formula	symmetry	method	V/N [A^3/atom]
WTi3	P2/m	DFT (PBEsol)	16.1